Calculated properties

## AgAlSiSe4 in I-4
r²SCAN+rVV10 results
net spin moment: 0.00 μ_B/atom

## PrMgGa in P-62m
DFT (r2SCAN) results
remark: 4f moments left out
net spin moment: 0.00 μ_B/atom